Computed values

Sn₅Te₆ (C2/m)
functional: DFT (r2SCAN)
shear modulus: 16 GPa
Young's modulus of elasticity: 42 GPa

fergusonite lanthanum orthoniobate (C2/c)
functional: DFT (r2SCAN)
shear modulus: 39 GPa
Young's modulus of elasticity: 104 GPa

Nb2TlC (R-3m)
functional: DFT (r2SCAN)
shear modulus: 74 GPa
Young's modulus of elasticity: 191 GPa

Mg₂FeTi₃N₆ (C2/m)
functional: DFT (r2SCAN)
shear modulus: 164 GPa
Young's modulus of elasticity: 397 GPa

K₃H(CO₃) (R3̄c)
functional: r²SCAN+rVV10
shear modulus: 12 GPa
Young's modulus of elasticity: 31 GPa

WMnB (Pnma)
functional: DFT (r2SCAN)
shear modulus: 203 GPa
Young's modulus of elasticity: 500 GPa

ScPt₇ (Fm3̄m)
functional: DFT (r2SCAN)
shear modulus: 71 GPa
Young's modulus of elasticity: 195 GPa

Cu₂TaO₄ (P1̄)
functional: r²SCAN+U+rVV10
shear modulus: 46 GPa
Young's modulus of elasticity: 124 GPa